At the LAK on r2SCAN geometries level, a Ga atom (bonded to 4 O; 3.11 Å from the defect) at an O vacancy (charge +2; the missing O was bonded to 2 Ga and 1 Zn; nearest metals Ga at 2.3 Å, Zn at 2.4 Å, Ga at 2.4 Å, Ga at 3.1 Å and In at 3.5 Å) in amorphous-phase InGaZnO<sub>4</sub> (remark: such values missed their lab check; a learned potential made the glass; the sign means little, as η is near 1) shows a quadrupole coupling C_Q of ⁷¹Ga of -15.3 MHz.